crystal & symmetry & functional & volume [Å³ per atom] \\
\hline
La$_2$SO$_6$ & C2/c & DFT (PBEsol) & 14 \\